{"formula": "amorphous InGaZnO4 of low density (5.53 g/cm³)", "case": "In atom (neighbours O at 2.08, 2.16, 2.17, 2.22, 2.27 and 2.30 Å; nearest metal Zn at 3.01 Å; 4.14 Å from the defect) at an O vacancy with one H 2.1 Å away (charge 0; as H on metal; the missing O was bonded to 2 In and 1 Zn; the metals nearest to the vacant site are In at 2.1 Å, In at 2.1 Å, Zn at 2.4 Å, Zn at 3.6 Å and Zn at 3.6 Å)", "xc": "r2SCAN", "remark": "not checked against measurements; a learned potential made the glass; the structure isn't a minimum in HSE06; it may ionize in a larger cell; this method's Ga and In couplings were 30 to 70% too small in two measured radicals; the isotropic part lacks core polarization; this form is never the stable one in HSE06", "¹¹⁵In isotropic hyperfine coupling constant [MHz]": 159, "¹¹⁵In hyperfine coupling tensor principal component (smallest in magnitude) [MHz]": 156, "intermediate-magnitude principal value of the ¹¹⁵In hyperfine tensor [MHz]": 156, "¹¹⁵In hyperfine coupling tensor principal component (largest in magnitude) [MHz]": 165}